At the drift-diffusion with HSE06 capture coefficients and PBE+U band edges corrected to HSE06 level, Sr in a 400 nm thick Ga₁₉In₁₇N₃₆ layer doped to 1 × 10¹⁷ cm⁻³ shows an open circuit voltage (Voc) of 1.18 V. At the r²SCAN level, Ni2BiSb (P-6m2) shows a formation energy per atom of -0.1 eV/atom. According to r²SCAN+rVV10, ordered CdTe₀.₇₅S₀.₂₅ (No. 25) has a formation energy per atom of -0.6 eV/atom. At the r²SCAN+rVV10 level, PbCu₂SiS₄ (No. 152) shows a CBM effective mass of 0.94 m0. At the learned potential, on a structure that it relaxed and DFT didn't level, NdRhGe₃(100) surface (No. 107) shows a hydrogen adatom adsorption energy E_ad predicted by an ML potential on its own relaxed structure of -0.08 eV, a ΔE_ads of CH₃ (ML potential for both geometry optimisation and energy) of 0.64 eV and an adsorption energy difference E_ads(H) − E_ads(CH₃) from MLIP relaxations of -0.72 eV. At the HSE06 level, HfSiO₄ (No. 141) shows a calculated bandgap energy of 7.3 eV. As measured, HfSiO4 (amorphous) has a band gap of 6.0 eV. At the r²SCAN+rVV10 level, Ba2ZnP2 (Ibam) shows a ρ of 4.73 g/cm³, a formation energy ΔE_cp relative to the most competing phases of -46 meV atom⁻¹ and a cohesive energy E_c of 3.76 eV/atom. According to r²SCAN+rVV10, KHF₂(100) surface (No. 205) has a surface energy σ of 0.2 J/m2. According to r²SCAN, WGa₄(110) surface (No. 229) (a different cut) has a surface energy σ of 1.6 J/m2. At the GGA-PBE level, BaY₂Au₃Si₃ (No. 187) shows a volume per atom of 23 Å3/atom. According to r²SCAN+rVV10, TaOsTe₄ (No. 31) has a volume per atom of 26 Å3/atom. At the r²SCAN level, MgRhSb (Pnma) shows a ρ of 7.12 g/cm³, a cohesive energy E_c of 3.75 eV/atom and a density of states at the Fermi level of 0.54 per eV per atom. At the r²SCAN+rVV10 level, the (01-18) face of heterogenite (CoO₂H) (No. 166) (spin-paired calculation) shows a surface energy σ of 1.4 J/m2. According to PBE surface energies in the Wulff construction, the YAg (B₂) structure at a richness in silver of 0.2 has a {100} area fraction of 12.7 %. At the r²SCAN level, SrTaAsS (No. 186) shows a volume per atom of 21 Å3/atom. According to VASP (RPBE), the Pt₃Sn/Re(0001) slab strained by +1.2% and held at 150 °C has a d-band centre (ε_d) of -2.55 eV, a minimum energy change for swapping with a second-layer atom of 1.08 eV, an energy change upon adsorption of CO of -0.732 eV, an atop M–CO stretch frequency of 436 1/cm and a C-O bond stretching frequency of CO in the on-top position of 2058 1/cm. According to r²SCAN, the (100) surface of W5Si3 (I4/mcm) has a WF of 4.3 eV. At the HSE06 level, PbThI₆ (No. 163) shows a calculated smallest direct gap of 3.21 eV. At the r²SCAN+rVV10 level, MnBrCl (No. 25) shows a calculated bandgap energy of 3.6 eV. At the r²SCAN level, Sb in Si(001) (strain +0.5%, Δμ_Br = −0.5 eV) shows an E_surf of 0.829 J/m2, a threshold chemical potential for clearing of -1.08 eV and a distance in Δμ to the closest phase boundary of 0.57 eV. According to r²SCAN+rVV10, LiCuBr2 (I41/amd) has a volume per atom of 19 Å3/atom. At the r²SCAN level, Ce₂CoGe (No. 59) (remark: the magnetic order is undecided) shows a total magnetic moment per atom of 0.3 μB/atom. According to HSE06, alpha-quartz GeO₂ has a calculated smallest direct gap of 5.53 eV. As measured, it has a band gap of 6.6 eV (hexagonal, quartz type). At the GGA-PBE level, the O-bridged dimer of F-terminated Si (left) and H-terminated Si(NH) (right) shows a strain plus steric repulsion energy of 0.85 eV per dimer. At the r²SCAN level, Ti₃CuC₂ (No. 194) shows a volume per atom of 12 Å3/atom. At the DFT code (PBEsol) level, SiO2: α-quartz with 1 C and 3 N added, and 2 O removed, structure a0afcb shows an energy change from the start of -0.34 eV. At the r²SCAN level, LaOsGe(001) surface (No. 129) shows a surface energy σ of 0.4 J/m2. According to r²SCAN, RbSc(HPO₃)₂ (No. 164) has a volume per atom of 16 Å3/atom. At the r²SCAN level, rock-salt TlBr (Fm-3m) shows a ρ of 6.32 g/cm³, a formation energy ΔE_cp relative to the most competing phases of -179 meV atom⁻¹ and a cohesive energy E_c of 2.68 eV/atom. Experiment gives TlBr (Pm-3m) a density of 7.5 g/cm³ (298 K) and a cohesive energy of 2.4 eV per atom. According to r²SCAN+rVV10, CsWPt₅Tl₂(001) surface (No. 123) has a surface energy σ of 0.4 J/m2. According to r²SCAN, ZrIrGe (No. 62) (spin-paired calculation) has a ρ of 11.49 g/cm³, a cohesive energy E_c of 6.50 eV/atom and a density of states at the Fermi level of 0.455 per eV per atom. According to r²SCAN+rVV10, Cu3Au-type La₃In (remark: the magnetic order is undecided) has a max. atomic moment of 0.14 μ_B, a spontaneous magnetization of 0.06 T, a spin polarization ratio at the Fermi energy (absolute value) of 15 % and a lowest energy among non-FM spin configurations, referenced to FM of 1 meV per magnetic atom.